DFT results

B20 rhodium silicide, Ga_Si defect, 1 of 16 replaced / GGA-PBEsol / computed gap between filled and empty levels 0.000 eV
Cu2HfP2 [P-3m1], (10-11) slab, t_film = 8.6 Å / RPBE / work function 5.12 eV
molybdenum monocarbide (MoC) [P63/mmc], Sb_Mo defect, 1 of 18 replaced / GGA-PBEsol / lattice constant a 2.908 Å / lattice constant c 5.675 Å / mean distance from the doped site to its 6 nearest neighbours 2.286 Å / change in volume per atom 1.432 %
SnPt2S2Te3Se, 2D form / GGA-PBEsol / computed band gap 1.15 eV
CsVBr3 [P63/mmc], v_Br⁰ defect, periodic cell with 30 atoms / GGA-PBE (remark: not the ground state) / net spin moment of the cell 19 μB / largest spin moment on one atom 3.315 μB
NbWS2Se2 [P-6m2], P_S defect, 1 of 8 replaced / PET-OMat-S (machine-learned potential) (remark: doubtful: it includes the strain energy of another functional's geometry) / substitution energy 1.24 eV
TaWN2 [Pmm2], O_N defect (next to 6 Ta), 1 of 12 replaced / r²SCAN / substitution energy -0.03 eV
lead sulfite (PbSO3) [Pnma] / MS2 (remark: doubtful: it includes the strain energy of another functional's geometry) / energy of formation -1.25 eV/atom; vs experimental value: formation enthalpy = -657 kJ/mol, or -1.36 eV/atom (298.15 K)
B1 cadmium oxide / revPBE+D3(BJ) / density of states within about 0.2 eV of the Fermi level 0.032 states/eV per atom
HfTiN2 [C2/m] / GGA-PBE / density of states within about 0.2 eV of the Fermi level 0.384 states/eV per atom
CsRbPdCl6 [F-43m] / SCAN / computed band gap 1.58 eV
La2AuZn [P4/mmm], (110) slab, t_film = 10.7 Å / GGA-PBE / computed band gap 0.00 eV
InAlS3 [R32], Zn_Al defect, 1 of 6 replaced / GGA-PBEsol / lattice constant a 6.307 Å / lattice constant c 17.00 Å / mean distance from the doped site to its 6 nearest neighbours 2.534 Å / change in volume per atom 0.467 %
BeGeAs2 [R3m], (11-20) slab, t_film = 5.8 Å / RPBE / computed band gap 0.00 eV
potassium tetrafluorogallate (KGaF4) [I-4m2], (100) slab, t_film = 3.7 Å / HSE / ionization energy 9.47 eV
HfTaNbC3 [I4mm], Hf_Nb⁰ defect, 30-atom supercell, referenced to the pure elements / DFT-LDA (remark: doubtful: it includes the strain energy of another functional's geometry) / defect formation energy -1.15 eV
Li6CaCl8 [Fm-3m] / HSE06@PBE / computed widest gap near the Fermi level 7.798 eV / computed gap between filled and empty levels 7.798 eV
HfZrSe4 [R-3m], (11-20) surface, 9.9 Å film / GGA-PBE / density of states within about 0.2 eV of the Fermi level 0.152 states/eV per atom
CdZnTe2 [P3m1], Tl_Cd defect, 1 of 9 replaced / DFT-LDA (remark: doubtful) / net spin moment of the cell 0.385 μB / largest spin moment on one atom 0.064 μB
ScZnInO4 [R3m], Au_Zn defect, 1 of 4 replaced / GGA-PBE / net spin moment of the cell 1 μB / largest spin moment on one atom 0.396 μB
TaW2C3 [P-6m2], Ta_W⁰ defect, 24-atom supercell, referenced to the pure elements / PET-OMat-S (machine-learned potential) / defect formation energy -0.12 eV
GaAlNAs [P3m1], V_Ga⁰ defect (4-fold site), 32-atom supercell, referenced to the pure elements / GGA-PBE / defect formation energy 0.23 eV
SnCuO2 [P4mm], 2D form, layer count 4 / PBE+U / work function 5.12 eV
β-silicon nitride, (0001) slab, t_film = 4.4 Å / GGA-PBEsol (remark: doubtful: it includes the strain energy of another functional's geometry) / surface energy 3.00 J/m2; vs experimental value: Si3N4 (phase not stated): mean surface energy = 1.8 J/m² (powder, clean, not oxidised)
TiTaGe2Si2 [F222], (110) slab, t_film = 8.5 Å / GGA-PBEsol / work function 4.26 eV
In2Ga2P3As [Cm] / GGA-PBE / volume 24.3 Å³/atom
magnesium oxide (MgO), (110) slab, t_film = 4.5 Å / PBE0@PBE / electron affinity 2.53 eV; vs experimental value: MgO (Fm-3m): electron affinity = 1.2 eV
GaAlAsSb [P3m1], (11-20) slab, t_film = 4.2 Å / GGA-PBE / surface energy 0.38 J/m2
KYF2I2 [R3m], 2D form, layer count 3 / PBE+D3(BJ) / mean distance to the nearest neighbour 2.637 Å / height between the outermost atoms 29.62 Å / mean spacing of the layers 10.81 Å
α-boron suboxide, N_O defect, doped with 25% nitrogen / r²SCAN / net spin moment of the cell 0.999 μB / largest spin moment on one atom 0.408 μB
ScCu3In2O6 [C2/m], (010) slab, t_film = 14.8 Å / PBE+U / computed band gap 0.77 eV
Nb2RuPt [P4/mmm], Ru_Nb⁰ defect, 32-atom supercell, referenced to the pure elements / GGA-PBEsol / defect formation energy 0.05 eV